Calculated properties

HfGeN2O in Cc, -0.5% biaxial strain in the (001) plane by TASK => effective mass of electrons 1.93 m₀